First-principles data

AgCa₂In₅ (I4/mmm, tetragonal), neutral vacant In site (VIn) (next to 4 Ca and 8 In), 32-atom cell, from the pure elements / PET-OMAD-S (machine-learned potential) / formation enthalpy 0.89 eV
O₄Sr₂Ta (I4/mmm, tetragonal) / MACE-MPA-0 (machine-learned potential) / elastic constant C44 43.84 GPa / VRH Poisson's ratio 0.315 / longitudinal wave speed c_L in a polycrystal 5.438 km s⁻¹ / polycrystalline transverse sound velocity 2.826 km s⁻¹ / Θ_D (elastic) 383.5 K
BaPd2InGe (P4/nmm), (100) surface, 6.7 Å film / PET-OMAD-S (machine-learned potential) / surface energy 0.74 J/m2
Mo₂N₃Ta (P-31m, trigonal), (10-10) face, 8.6 Å film / DFT (PBEsol) / D(E) averaged from about 0.2 eV below to about 0.2 eV above E_F 0.524 states/eV per atom
RhBi2 (P21/c), (010) surface, 6.8 Å film / WC (remark: doubtful: the gap is so narrow that the bands may be crossed or inverted) / computed direct band gap 0.183 eV
Fe₄GaTi₅ (P4/mmm, tetragonal), neutral vacant Ga site (VGa), 40-atom cell / hybrid DFT (HSE06) / D(E) averaged from about 0.4 eV below to about 0.4 eV above E_F 0.256 states/eV per atom
ZnCN2 (I-42d), (110) surface, 9.3 Å film / hybrid DFT (HSE06) / computed direct band gap 4.916 eV
La₆O₁₂Ta (R-3, rhombohedral), neutral interstitial Cu atom (Cuᵢ), 38-atom cell / HISS / total spin magnetic moment of the cell 1 μ_B / max. atomic spin moment m_s 0.669 μ_B
paraelectric barium aluminum oxide, Fe-for-Al substitution (FeAl), 25% Fe / mBEEF / computed max. energy gap near E_F 2.735 eV / computed HOMO-LUMO gap 2.735 eV; vs experiment: undoped BaAl2O4 (P63): band gap 5.8 eV (approximate)
GaRh₂SiY (P4/nmm, tetragonal), neutral vacant Y site (VY), 30-atom cell, from the pure elements / MACE-MPA-0 (machine-learned potential) / formation enthalpy 3.81 eV
As₂SbSn₄ (I-42m, tetragonal) / hybrid DFT (HSE06) (remark: doubtful: it includes the strain energy of another functional's geometry) / formation energy from the elements 0.02 eV atom⁻¹
α-ruthenium tetraphosphide (P2₁/c, monoclinic), Pb-for-P substitution (PbP) (next to 3 P and 1 Ru), 1 in 24 / DFT (LDA) / computed HOMO-LUMO gap 0.000 eV
Bi₂O₁₂S₃ (C2/c, monoclinic), Zn-for-Bi substitution (ZnBi), 1 in 4 / SevenNet-l3i5+D3(BJ) (machine-learned potential) / ΔE_sub 1.71 eV
Sr2GaSbP (P21/m), (100) surface, 7.0 Å film / mBEEF (remark: doubtful: it includes the strain energy of another functional's geometry) / surface energy 0.30 J/m2
AgInMg₂S₄ (I-42m, tetragonal), Bi-for-Mg substitution (BiMg), 1 in 10 / r2SCANh / computed max. energy gap near E_F 2.438 eV / max. atomic spin moment m_s 0.030 μ_B
BaNb₇O₉ (P4/mmm, tetragonal), Zr-for-Nb substitution (ZrNb) (site 3 of 3), 1 in 14 / hybrid DFT (HSE06) / D(E) averaged from about 0.4 eV below to about 0.4 eV above E_F 0.152 states/eV per atom
BiSbSc₂ (P6₃/mmc, hexagonal), Cd-for-Sc substitution (CdSc), 1 in 16 / hybrid DFT (HSE06) / D(E) averaged from about 0.4 eV below to about 0.4 eV above E_F 0.149 states/eV per atom
Mg₂Pt₃Sc₂ (R-3m, rhombohedral) / DFT (r2SCAN) / formation energy from the elements -1.08 eV atom⁻¹
AgAlZr (Cmcm, orthorhombic), (110) face, 9.1 Å film / rev-vdW-DF2 (remark: doubtful: it includes the strain energy of another functional's geometry) / surface energy 1.85 J/m2
FeMn₂ (C2/c, monoclinic) / DFT (PBEsol) / formation energy from the elements -0.06 eV atom⁻¹
GeO₈Ti₂Zr (C222, orthorhombic), neutral vacant O site (VO) (next to 2 Ti and 1 Zr), 72-atom cell / hybrid DFT (HSE06) / average outward movement of the atoms coordinating the defect site 0.052 Å / maximum host-atom displacement 0.073 Å
C₂PSnTi₄ (P-6m2, hexagonal), (11-20) face, 4.7 Å film / r2SCAN+D3(BJ)-ATM / D(E) averaged from about 0.2 eV below to about 0.2 eV above E_F 0.594 states/eV per atom
Al₂Co₂Ti (R3m, rhombohedral) / hybrid DFT (HSE06) / net magnetic moment μ 0.82 Bohr magnetons per atom
CaNi₅Sc₄ (P4/mmm, tetragonal), (110) face, 9.0 Å film / DFT (PBEsol) / D(E) averaged from about 0.2 eV below to about 0.2 eV above E_F 0.656 states/eV per atom
AlY₃ (Pm-3m, cubic), (111) face, 8.2 Å film / SCAN+rVV10 / D(E) averaged from about 0.2 eV below to about 0.2 eV above E_F 1.158 states/eV per atom
BaPbCl4 (P4/mmm), (101) surface, 12.2 Å film / DFT (r2SCAN) / computed direct band gap 3.950 eV
Ir₆La₂Si₆Sr (Fmmm, orthorhombic) / DFT (r2SCAN) / formation energy from the elements -1.08 eV atom⁻¹
Sc6As2SeS (Pm) / DFT (PBEsol) / D(E) averaged from about 0.4 eV below to about 0.4 eV above E_F 0.724 states/eV per atom / energy relative to the composition-weighted average of Sc₃AsSe and Sc₃AsS in their P21/m forms 4.611 meV per atom
AlBa₆In₃O₁₂ (Amm2, orthorhombic) / hybrid DFT (HSE06) / computed band-gap energy 2.13 eV
AlMg₃Pd (Pmmn, orthorhombic) / PET-MAD-S 1.6 (machine-learned potential) / formation energy from the elements -0.34 eV atom⁻¹
Co₃Mn₄Rh (I4/mmm, tetragonal), (100) face, 8.1 Å film / AM05 / D(E) averaged from about 0.2 eV below to about 0.2 eV above E_F 1.302 states/eV per atom / spin polarization P close to the Fermi level 18.44 % / max. atomic spin moment m_s 3.380 μ_B
AuBaLaTe₃ (Cmcm, orthorhombic), neutral vacant Au site (VAu), 36-atom cell / DFT (r2SCAN) / computed max. energy gap near E_F 1.230 eV / computed HOMO-LUMO gap 0.000 eV